indium zinc oxide (amorphous, 1 In per 5 Zn), Zn atom (bonded to 4 O; 3.75 Å from the defect) at interstitial H (charge -1; as H on metal; nearest metals Zn at 1.6 Å, In at 2.1 Å, Zn at 2.6 Å, Zn at 3.2 Å and Zn at 3.2 Å); LAK on r²SCAN geometries (remark: such values missed their lab check; a learned potential made the glass; usually not the lowest form at this charge); ⁶⁷Zn quadrupole coupling C_Q (eQV_zz/h): 25.7 MHz
a-InGaZnO (In:Ga:Zn = 3:1:1), Zn atom (bonded to 4 O; 3.85 Å from the defect) at interstitial H (charge -1; as H on metal; nearest metals In at 1.9 Å, In at 2.1 Å, In at 2.9 Å, In at 3.2 Å and In at 3.7 Å); HSE06 on r²SCAN geometries (remark: such values missed their lab check; a learned potential made the glass; usually not the lowest form at this charge; includes a lasting rearrangement of the glass; the sign means little, as η is near 1); ⁶⁷Zn quadrupole coupling C_Q (eQV_zz/h): 8.7 MHz
a-InGaZnO (In:Ga:Zn = 1:1:4), Zn atom (bonded to 4 O at 1.90 to 2.04 Å) (the lower in coupling of 2 such), defect-free, quenched sample 1; DFT (r2SCAN) (remark: such values missed their lab check; a learned potential made the glass); ⁶⁷Zn quadrupole coupling C_Q (eQV_zz/h): -18.2 MHz; asymmetry parameter η of the electric field gradient tensor: 0.87
gallium zinc oxide (amorphous, 1 Ga per 5 Zn), Zn atom (bonded to 4 O; 2.58 Å from the defect) at interstitial H (charge -1; as a hydroxyl; nearest metals Zn at 2.4 Å, Zn at 2.4 Å, Zn at 2.6 Å, Zn at 2.6 Å and Zn at 2.7 Å); DFT (r2SCAN) (remark: such values missed their lab check; a learned potential made the glass; metals trap two of the electrons, and in HSE06 such forms are almost never as stable as charge +1; includes a lasting rearrangement of the glass); ⁶⁷Zn quadrupole coupling C_Q (eQV_zz/h): 23.3 MHz; asymmetry parameter η of the electric field gradient tensor: 0.41
indium zinc oxide (amorphous, 1 In per 3 Zn), Zn atom (bonded to 4 O; 3.87 Å from the defect) at an O vacancy (charge +2; the missing O was bonded to 3 In and 1 Zn; nearest metals Zn at 1.7 Å, In at 2.6 Å, In at 2.7 Å, In at 2.8 Å and Zn at 3.2 Å); LAK on r²SCAN geometries (remark: such values missed their lab check; a learned potential made the glass; includes a lasting rearrangement of the glass); ⁶⁷Zn quadrupole coupling C_Q (eQV_zz/h): 21.1 MHz
amorphous InGaZnO4, Zn atom (bonded to 4 O at 1.89 to 2.12 Å), defect-free, quenched sample 2; LAK on r²SCAN geometries (remark: such values missed their lab check; a learned potential made the glass); ⁶⁷Zn quadrupole coupling C_Q (eQV_zz/h): 40.8 MHz
a-InGaZnO (In:Ga:Zn = 4:2:3), Zn atom (bonded to 4 O; 2.54 Å from the defect) at interstitial H (charge -1; as a hydroxyl; nearest metals Zn at 2.5 Å, In at 2.7 Å, In at 2.7 Å, In at 2.9 Å and Ga at 3.1 Å); LAK on r²SCAN geometries (remark: such values missed their lab check; a learned potential made the glass; it may ionize in a larger cell; metals trap two of the electrons, and in HSE06 such forms are almost never as stable as charge +1); ⁶⁷Zn quadrupole coupling C_Q (eQV_zz/h): -21.1 MHz
a-InGaZnO (In:Ga:Zn = 2:1:1), Zn atom (bonded to 4 O at 1.98 to 2.08 Å), defect-free, quenched sample 5; DFT (r2SCAN) (remark: such values missed their lab check; a learned potential made the glass); ⁶⁷Zn quadrupole coupling C_Q (eQV_zz/h): 12.7 MHz; asymmetry parameter η of the electric field gradient tensor: 0.48
indium zinc oxide (amorphous, 1 In per 2 Zn), Zn atom (bonded to 4 O; 3.95 Å from the defect) at an O vacancy (charge 0; the missing O was bonded to 3 In and 1 Zn; nearest metals In at 1.2 Å, Zn at 2.1 Å, In at 2.3 Å, In at 3.1 Å and In at 3.2 Å); LAK on r²SCAN geometries (remark: such values missed their lab check; a learned potential made the glass; the structure isn't a minimum in HSE06); ⁶⁷Zn quadrupole coupling C_Q (eQV_zz/h): 18.6 MHz
a-InGaZnO (In:Ga:Zn = 1:1:2), Zn atom (bonded to 4 O at 1.93 to 2.11 Å) (the lower in coupling of 2 such), defect-free, quenched sample 4; LAK on r²SCAN geometries (remark: such values missed their lab check; a learned potential made the glass); ⁶⁷Zn quadrupole coupling C_Q (eQV_zz/h): -24.8 MHz
amorphous In-Zn oxide (In:Zn = 2:1), Zn atom (bonded to 4 O at 1.90 to 2.14 Å), defect-free, quenched sample 1; LAK on r²SCAN geometries (remark: such values missed their lab check; a learned potential made the glass); ⁶⁷Zn quadrupole coupling C_Q (eQV_zz/h): -25.2 MHz
amorphous In-Ga-Zn oxide (In:Ga:Zn = 1:3:6), Zn atom (bonded to 3 O; to 4 O without the defect; 2.73 Å from the defect) at interstitial H (charge -1; as H on metal; nearest metals Zn at 1.6 Å, Zn at 1.7 Å, Zn at 2.7 Å, Zn at 3.0 Å and Zn at 3.0 Å); LAK on r²SCAN geometries (remark: such values missed their lab check; a learned potential made the glass; usually not the lowest form at this charge; the sign means little, as η is near 1); ⁶⁷Zn quadrupole coupling C_Q (eQV_zz/h): 42.1 MHz
a-InGaZnO (In:Ga:Zn = 2:2:1), Zn atom (bonded to 4 O; 3.74 Å from the defect) at interstitial H (charge -1; as H on metal; nearest metals Zn at 1.6 Å, In at 1.9 Å, In at 3.0 Å, Zn at 3.3 Å and Zn at 3.3 Å); HSE06 on r²SCAN geometries (remark: such values missed their lab check; a learned potential made the glass; usually not the lowest form at this charge; includes a lasting rearrangement of the glass; the sign means little, as η is near 1); ⁶⁷Zn quadrupole coupling C_Q (eQV_zz/h): -20.6 MHz
a-InGaZnO (In:Ga:Zn = 2:1:2), Zn atom (bonded to 4 O; 2.38 Å from the defect) at interstitial H (charge -1; as a hydroxyl; nearest metals Zn at 2.4 Å, Ga at 2.5 Å, Ga at 2.6 Å, In at 2.8 Å and Ga at 2.8 Å); HSE06 on r²SCAN geometries (remark: such values missed their lab check; a learned potential made the glass; the structure isn't a minimum in HSE06; it may ionize in a larger cell; metals trap two of the electrons, and in HSE06 such forms are almost never as stable as charge +1; includes a lasting rearrangement of the glass); ⁶⁷Zn quadrupole coupling C_Q (eQV_zz/h): 28.3 MHz
amorphous In-Zn oxide (In:Zn = 1:1), Zn atom (bonded to 4 O; 2.51 Å from the defect) at interstitial H (charge +1; as a hydroxyl; nearest metals In at 2.3 Å, Zn at 2.5 Å, In at 2.6 Å, In at 2.6 Å and In at 2.9 Å); HSE06 on r²SCAN geometries (remark: such values missed their lab check; a learned potential made the glass); ⁶⁷Zn quadrupole coupling C_Q (eQV_zz/h): -21.0 MHz
a-InGaZnO (In:Ga:Zn = 5:1:6), Zn atom (bonded to 3 O; to 4 O without the defect; 1.74 Å from the defect) at an O vacancy (charge 0; the missing O was bonded to 2 In and 2 Zn; nearest metals Zn at 1.7 Å, In at 1.8 Å, In at 2.0 Å, Zn at 2.4 Å and Zn at 3.1 Å); HSE06 on r²SCAN geometries (remark: such values missed their lab check; a learned potential made the glass; the sign means little, as η is near 1); ⁶⁷Zn quadrupole coupling C_Q (eQV_zz/h): -9.7 MHz